TaP [P-6m2]
functional: PBEsol
density: 11.36 g/cc
avg. NN distance rNN: 2.519 angstrom
length of lattice vector a: 3.284 angstrom
c-axis length: 3.318 angstrom
⟨d⟩ from the P site to its 6 NNs: 2.519 angstrom
measured: TaP (I41md): density = 11.1 g/cm³ (given as specific gravity)

RbBi2 [Fd-3m]
functional: r2SCAN
density: 7.453 g/cc
avg. NN distance rNN: 3.606 angstrom
length of lattice vector a: 9.645 angstrom
⟨d⟩ from the Rb site to its 16 NNs: 4.043 angstrom
measured: a = 9.609 Å (C15)

Co3Fe [P4/mmm]
functional: PBE
density: 8.681 g/cc
avg. NN distance rNN: 2.478 angstrom
length of lattice vector a: 2.501 angstrom
c-axis length: 7.113 angstrom
minimum Co–neighbor distance d_min: 2.470 angstrom

ordered InSe0.25S0.75 [P3m1]
functional: PBE+D3(BJ)
density: 4.855 g/cc
avg. NN distance rNN: 2.565 angstrom
length of lattice vector a: 3.917 angstrom
c-axis length: 16.33 angstrom
⟨d⟩ from the In site to its 4 NNs: 2.623 angstrom

Al3InGa2N6 [P3m1]
functional: PBEsol
density: 5.020 g/cc
avg. NN distance rNN: 1.926 angstrom
length of lattice vector a: 3.201 angstrom
c-axis length: 15.63 angstrom
⟨d⟩ from the Al site to its 4 NNs: 1.923 angstrom

PtSi [P63/mmc]
functional: PBEsol
density: 11.83 g/cc
avg. NN distance rNN: 2.513 angstrom
length of lattice vector a: 3.705 angstrom
c-axis length: 5.271 angstrom
minimum Pt–neighbor distance d_min: 2.513 angstrom
measured: PtSi (MnP type, Pnma): density = 12.4 g/cm³

SnO2 [P41212], pressure: 6 GPa
functional: PBE
density: 6.834 g/cc
avg. NN distance rNN: 2.062 angstrom
minimum Sn–neighbor distance d_min: 2.062 angstrom
measured: SnO2 (cassiterite, P42/mnm) at ambient pressure: density = 6.99 g/cm³ (pure material)

Sn3GeS8 [P2/m]
functional: PBE+D3(BJ)
density: 4.358 g/cc
avg. NN distance rNN: 2.513 angstrom
length of lattice vector a: 8.495 angstrom
cell length b: 3.606 angstrom
c-axis length: 8.547 angstrom
β (conventional cell): 94.26 degrees